[r²SCAN] lattice diffusion of Sn in Ru (remark: this method missed its lab check): substitutional Sn energy relative to the most stable Sn site there = 0.00 eV, energy of the Sn_Ru–v_Ru pair above the most favourable Sn configuration there = 2.25 eV